Calculations on gaseous SiF3(NHMe) (name: trifluoro(methylamino)silane) with r2SCAN-D4//ωB97X-D3(BJ) (remark: not checked against measurements) yield a vertical ionization energy of 10.01 eV and an adiabatic ionization energy of 9.36 eV.

Calculations on gaseous SeHEt (name: ethylhydridoselenium) with ωB97M-V//ωB97X-D3(BJ) yield a vertical ionization energy of 8.80 eV.

With r2SCAN-D4//ωB97X-D3(BJ), we obtain for gaseous imidazole (remark: this method's mean absolute error is over its lab check's limit) a vertical ionization energy of 8.90 eV.

With PBE0-D3(BJ)//ωB97X-D3(BJ), we obtain for gaseous Zr(NHMe)4 (name: tetrakis(methylamido)zirconium) (remark: not checked against measurements) a vertical ionization energy of 7.56 eV and an adiabatic ionization energy of 7.02 eV.

With ωB97M-V//ωB97X-D3(BJ), we obtain for gaseous InMe (name: methylindium) (remark: not checked against measurements) a vertical ionization energy of 7.56 eV and an adiabatic ionization energy of 7.41 eV.

Calculations on gaseous AlMe2(vinyl) (name: dimethyl(vinyl)aluminium) with ωB97M-V//ωB97X-D3(BJ) (remark: not checked against measurements) yield a vertical ionization energy of 9.78 eV and an adiabatic ionization energy of 8.83 eV.

With PBE0-D3(BJ)//ωB97X-D3(BJ), we obtain for gaseous SiMe3(NC4H8) (name: trimethyl(pyrrolidino)silane) (remark: not checked against measurements) a vertical ionization energy of 7.75 eV and an adiabatic ionization energy of 7.07 eV.

With CCSD(T)//ωB97X-D3(BJ), we obtain for gaseous SiCl(OMe)2 (name: chlorodimethoxosilicon) (remark: not checked against measurements) a vertical ionization energy of 8.15 eV, an adiabatic ionization energy of 6.63 eV, a vertical electron affinity of 1.00 eV, an adiabatic electron affinity of 2.06 eV and an anion vertical detachment energy of 3.03 eV.

Calculations on gaseous ZnMe(OH) (name: hydroxo(methyl)zinc) with B2GP-PLYP-D3(BJ)//ωB97X-D3(BJ) (remark: not checked against measurements) yield a vertical ionization energy of 10.68 eV and an adiabatic ionization energy of 10.08 eV.

Calculations on gaseous Te(tBu)2 (name: bis(tert-butyl)tellurium) with ωB97M-V//ωB97X-D3(BJ) (remark: not checked against measurements) yield a vertical ionization energy of 7.36 eV, an adiabatic ionization energy of 7.28 eV and an adiabatic electron affinity (the anion is in loosely held pieces) of 0.10 eV.

Calculations on gaseous norbornadiene (name: bicyclo[2.2.1]hepta-2,5-diene) with CCSD(T)//ωB97X-D3(BJ) yield a vertical ionization energy of 8.81 eV and an adiabatic ionization energy of 8.35 eV.

Calculations on gaseous InBr3(thf) (name: tribromo(tetrahydrofuran)indium) with PBE0-D3(BJ)//ωB97X-D3(BJ) (remark: not checked against measurements) yield a vertical ionization energy of 9.62 eV, an adiabatic ionization energy of 9.09 eV, a vertical electron affinity of 0.44 eV, an adiabatic electron affinity of 1.63 eV and an anion vertical detachment energy of 2.57 eV.

With B2GP-PLYP-D3(BJ)//ωB97X-D3(BJ), we obtain for gaseous SiH2(OSiMe3) (name: dihydrido(trimethylsiloxo)silicon) (remark: not checked against measurements) a vertical ionization energy of 7.83 eV, an adiabatic ionization energy of 6.61 eV, a vertical electron affinity of 0.45 eV, an adiabatic electron affinity of 1.19 eV and an anion vertical detachment energy of 1.98 eV.

Calculations on gaseous ZrCl3(NHMe) (name: trichloro(methylamido)zirconium) with r2SCAN-D4//ωB97X-D3(BJ) (remark: not checked against measurements) yield a vertical ionization energy of 9.39 eV, an adiabatic ionization energy of 8.79 eV, a vertical electron affinity of 0.48 eV, an adiabatic electron affinity of 0.94 eV and an anion vertical detachment energy of 1.46 eV.

Calculations on gaseous CHBr2 (name: dibromomethyl radical) with CCSD(T)//ωB97X-D3(BJ) (remark: not checked against measurements) yield a vertical ionization energy of 8.27 eV, a vertical electron affinity of 0.63 eV, an adiabatic electron affinity of 1.73 eV and an anion vertical detachment energy of 2.71 eV.

Calculations on gaseous InCl2(AsH3) (name: (arsine)dichloroindium) with CCSD(T)//ωB97X-D3(BJ) (remark: not checked against measurements) yield a vertical ionization energy of 8.13 eV, an adiabatic ionization energy of 7.01 eV, a vertical electron affinity of 2.25 eV, an adiabatic electron affinity of 3.18 eV and an anion vertical detachment energy of 3.84 eV.

With B2GP-PLYP-D3(BJ)//ωB97X-D3(BJ), we obtain for gaseous SiMe3F (name: fluorotrimethylsilane) (remark: not checked against measurements) a vertical ionization energy of 10.87 eV and an adiabatic ionization energy of 9.80 eV.

With PBE0-D3(BJ)//ωB97X-D3(BJ), we obtain for gaseous SnH3Cl (name: chlorotrihydridotin) (remark: not checked against measurements) a vertical ionization energy of 10.85 eV, an adiabatic ionization energy of 10.49 eV, an adiabatic electron affinity of 0.61 eV and an anion vertical detachment energy of 2.18 eV.

Calculations on gaseous Sn(allyl) (name: (allyl)tin) with ωB97M-V//ωB97X-D3(BJ) (remark: not checked against measurements) yield a vertical ionization energy of 6.39 eV, an adiabatic ionization energy of 6.34 eV, a vertical electron affinity of 0.33 eV, an adiabatic electron affinity (the anion is rearranged) of 0.68 eV and an anion vertical detachment energy (the anion is rearranged) of 1.08 eV.

Calculations on gaseous GaH2Br (name: bromodihydridogallium) with B2GP-PLYP-D3(BJ)//ωB97X-D3(BJ) yield a vertical ionization energy of 10.44 eV.

Calculations on gaseous CHCl2I (name: dichloroiodomethane) with ωB97M-V//ωB97X-D3(BJ) yield a vertical ionization energy of 9.80 eV and an adiabatic ionization energy of 9.74 eV.

Calculations on gaseous BaCl (name: barium monochloride) with CCSD(T)//ωB97X-D3(BJ) (remark: not checked against measurements) yield a vertical ionization energy of 5.00 eV, an adiabatic ionization energy of 5.00 eV, a vertical electron affinity of 1.00 eV, an adiabatic electron affinity of 1.07 eV and an anion vertical detachment energy of 1.06 eV.

With B2GP-PLYP-D3(BJ)//ωB97X-D3(BJ), we obtain for gaseous Si(nPr)(OMe)3 (name: trimethoxy(propyl)silane) (remark: not checked against measurements) a vertical ionization energy of 9.86 eV and an adiabatic ionization energy of 8.87 eV.

Calculations on gaseous Ta(NEt2)3 (name: tris(diethylamido)tantalum) with B2GP-PLYP-D3(BJ)//ωB97X-D3(BJ) (remark: not checked against measurements) yield a vertical ionization energy of 4.75 eV and an adiabatic ionization energy of 4.55 eV.